{"compound": "trigonal As2Hf6V", "space_group": "P31m", "system": "tantalum atom occupying a hafnium lattice site (12-fold site), 1/18 substitution", "method": "HSEsol", "N(E) within ~0.4 eV of EF [states/eV per atom]": 0.523}
{"compound": "hexagonal Al4C8SbTi11", "space_group": "P-6m2", "system": "middle impurity pair", "method": "DFT (PBEsol)", "N(E) within ~0.4 eV of EF [states/eV per atom]": 0.359, "E_int of the pair (< 0 for attraction) [eV]": 0.275}